Computed values

BH₂ on O-precovered Mo(110) (10.7 O/nm²), 1.12 nm² surface supercell by rev-vdW-DF2 (remark: the layer rearranges into a higher form than its reference, and a lower one may exist; the layer has a lower arrangement that the search missed) → shortest bond from adsorbate B to surface Mo 2.14 Å, shortest bond from adsorbate H to surface Mo 1.98 Å, longest B-H bond length within the adsorbate 1.27 Å